DFT results

crystal & space group & case & method & result \\
\hline
CdZn5Se4Te2 & P31m & - & SevenNet-l3i5 (machine-learned potential) & elastic stiffness constant C44 15.39 GPa; Voigt-Reuss-Hill Poisson ratio ν_VRH 0.337; aggregate compressional wave velocity VP 3.757 km s⁻¹; polycrystalline transverse sound velocity 1.864 km s⁻¹; Debye temperature (elastic) 208.6 K \\
PdZnF6 & R-3 & (11-20) surface, 12.5 Å film & WC & E_vac − E_VBM 8.3 eV \\